DFT results

Crystal & Space group & Method & Bulk modulus [GPa] \\
\hline
Ca9ReO9 & P4/nmm & r2SCAN & 125 \\